Relaxed structures from a DFT study of the aqueous cleavage of the Si-O bond of Si(OH)-O at a bridgehead of the cage Si(OSiH2O)3SiH (a cluster model of SiO2) by water (helped by H3PO4); 3 further explicit waters

They can include metastable forms and fragments. Learned potentials proposed many of the starting structures.

The reactants' complex (19 H, 15 O, 1 P and 5 Si atoms, singlet), relaxed in B3LYP-D4 in a continuum of water:
40
pbc="F F F"
O 1.22 -0.149 -1.543
Si -0.394 -0.105 -1.499
O -0.887 0.905 -2.675
Si -2.173 1.757 -3.242
O -3.555 1.086 -2.653
Si -4.178 0.199 -1.43
O -3.582 0.757 -0.015
Si -2.237 0.574 0.929
O -0.94 0.452 -0.071
O -3.704 -1.354 -1.615
Si -2.466 -2.364 -2.006
O -1.044 -1.58 -1.746
O 4.698 0.993 0.702
O 2.732 -0.145 2.274
P 1.549 0.654 2.716
O 1.273 1.919 1.862
O 0.243 -0.202 2.819
O 1.712 1.298 4.158
O 2.431 2.088 -0.365
O 0.173 -2.473 1.623
O 2.369 -1.785 0.154
H 1.702 -0.803 -0.952
H -2.073 3.152 -2.772
H -2.195 1.658 -4.711
H -5.636 0.289 -1.44
H -2.393 -0.667 1.707
H -2.098 1.775 1.765
H -2.564 -2.722 -3.433
H -2.526 -3.543 -1.125
H 5.262 1.606 1.197
H 4.098 0.591 1.373
H 2.632 -1.208 0.916
H 1.737 1.982 0.922
H 0.215 -1.101 2.325
H 2.058 1.357 -0.905
H 1.757 0.654 4.886
H -0.623 -2.598 1.083
H 0.924 -2.42 0.985
H 3.148 -2.309 -0.086
H 3.337 1.78 -0.113

The products' complex (19 H, 15 O, 1 P and 5 Si atoms, singlet), relaxed in B3LYP-D4 in a continuum of water:
40
pbc="F F F"
O 0.958 -2.073 0.483
Si -0.061 -1.783 -0.752
O 0.063 -0.253 -1.262
Si -0.322 0.985 -2.261
O -1.779 1.604 -1.828
Si -3.253 1.256 -1.224
O -3.428 -0.367 -1.164
Si -3.182 -1.747 -0.315
O -1.584 -2.109 -0.303
O -3.397 1.879 0.274
Si -2.74 1.806 1.784
O -1.316 0.995 1.741
O 2.95 -1.803 -2.942
O 3.023 1.354 -0.057
P 2.248 1.838 1.194
O 2.417 0.764 2.328
O 3.145 3.068 1.649
O 0.831 2.23 0.957
O 3.462 -1.093 -0.341
O 0.413 -2.704 -2.022
O 0.368 -0.803 2.757
H 0.74 -1.69 1.374
H 0.688 2.044 -2.131
H -0.413 0.473 -3.644
H -4.289 1.83 -2.082
H -3.621 -1.552 1.081
H -3.913 -2.834 -0.989
H -3.65 1.045 2.659
H -2.55 3.198 2.245
H 2.82 -1.036 -3.521
H 3.383 -1.314 -1.304
H -0.421 -0.24 2.553
H 1.624 0.168 2.527
H 2.741 3.626 2.336
H 2.681 -1.529 0.068
H -0.494 1.471 1.41
H 2.048 -2.15 -2.778
H 0.382 -3.671 -1.953
H 0.227 -1.206 3.627
H 3.202 0.321 -0.174

An intermediate (19 H, 15 O, 1 P and 5 Si atoms, singlet), relaxed in B3LYP-D4 in a continuum of water:
40
pbc="F F F"
O -0.024 -2.662 -0.24
Si -0.47 -0.769 0.122
O 0.01 -0.545 -1.432
Si -0.308 0.448 -2.695
O -1.924 0.749 -2.768
Si -3.335 0.783 -1.951
O -3.747 -0.747 -1.534
Si -3.336 -1.847 -0.378
O -2.008 -1.282 0.401
O -3.15 1.662 -0.585
Si -2.176 1.731 0.747
O -0.786 0.911 0.438
O 2.366 -2.951 -1.167
O 3.618 3.176 0.945
P 2.446 2.343 1.261
O 2.8 0.793 1.2
O 1.879 2.627 2.696
O 1.281 2.563 0.222
O 3.398 -0.434 -1.337
O 0.648 -0.819 1.368
O 0.115 0.924 3.51
H -0.196 -3.321 0.452
H 0.403 1.731 -2.537
H 0.09 -0.249 -3.931
H -4.379 1.366 -2.789
H -4.423 -1.956 0.611
H -3.057 -3.132 -1.045
H -2.909 1.156 1.889
H -1.813 3.141 0.979
H 2.354 -3.304 -2.07
H 2.766 -2.044 -1.245
H 0.353 0.535 4.366
H 2.022 0.181 1.322
H 1.172 1.976 3.047
H 3.282 0.045 -0.492
H 0.496 1.942 0.305
H 0.913 -2.824 -0.61
H 1.042 -1.68 1.577
H 0.232 0.203 2.852
H 4.352 -0.418 -1.504

An intermediate (19 H, 15 O, 1 P and 5 Si atoms, singlet), relaxed in B3LYP-D4 in a continuum of water:
40
pbc="F F F"
O 0.75 -1.108 1.052
Si -0.491 -0.878 -0.069
O -0.479 0.172 -1.398
Si -1.459 1.395 -1.894
O -3.038 1.032 -1.622
Si -4.17 0.556 -0.547
O -4.352 -1.067 -0.676
Si -3.287 -2.312 -0.452
O -1.925 -1.677 0.173
O -3.668 0.933 0.961
Si -2.326 0.735 1.907
O -1.008 0.507 0.968
O 2.671 -1.737 -1.701
O 3.172 1.382 0.527
P 2.19 1.776 1.574
O 1.837 0.629 2.583
O 2.81 2.939 2.438
O 0.837 2.32 0.999
O 3.936 -1.291 0.494
O 0.248 -2.163 -1.042
O 2.28 0.772 -2.034
H 1.386 -1.809 0.843
H -1.129 2.652 -1.194
H -1.277 1.532 -3.351
H -5.447 1.207 -0.828
H -3.869 -3.261 0.515
H -3.025 -2.948 -1.76
H -2.565 -0.406 2.815
H -2.131 1.988 2.663
H 2.594 -0.745 -1.965
H 3.211 -1.687 -0.831
H 2.615 1.083 -1.159
H 1.373 -0.139 2.095
H 2.234 3.316 3.127
H 4.901 -1.373 0.446
H 0.069 1.647 0.984
H 1.694 -1.988 -1.442
H -0.226 -2.354 -1.865
H 1.314 0.693 -1.902
H 3.752 -0.324 0.565
